First-principles data

Within r2SCAN+rVV10, AlEt3 adsorbed on amorphous SiO2 with 4.1 Si-CH3 per nm² (coverage 0.69 per nm², reacted: split into AlC4H10 (on O) and C2H5 (on Si), 1 Al-C bond opened) (remark: not checked against measurements; one small patch, and a learned potential made the glass; counts from the monomer, though the vapour can be largely dimers; other products may be lower) is found to have a reactive adsorption energy relative to the gas-phase molecule (negative = exothermic) of -1.77 eV.

An Au substitutional on Ga (Au<sub>Ga</sub>) in indium gallium zinc oxide (P2/m) (Ga and Zn ordered in rows, charge +1, spin 1/2, about Cs symmetry, nucleus: O with 1 Au at 1.98 Å and 3 In at 2.22 to 2.39 Å, 3.1 Å from the atom with the most spin) was studied in hybrid DFT (HSE06), where its smallest-magnitude principal value of the ¹⁷O hyperfine tensor equals 0.19 MHz, its principal component of A(¹⁷O) with the second-largest magnitude equals 3.32 MHz, its largest-magnitude principal value of the ¹⁷O hyperfine tensor equals -10.6 MHz and its core correction A<sub>1c</sub> to the ¹⁷O Fermi-contact hyperfine coupling equals 1.79 MHz.